1. magnesium manganese arsenide (MgMn3As2) (P-62m): r2SCAN meta-GGA (remark: the magnetic order is undecided) total magnetic moment per atom 0.49 μB per atom
2. lithium lanthanum titanium oxide (LiLaTiO4) (I4mm): HSE06 hybrid DFT theoretical bandgap energy 4.14 eV